When the cadmium beryllium sulfide CdBeS₂ (#122) is calculated with HSE06, the total magnetic moment per atom is 0.00 μB/atom.

We ran r2SCAN on the lanthanum plutonium iridium oxide La₁₂PuIr₅O₃₆ (#2) and found that its V/N is 14.9 Å³/atom.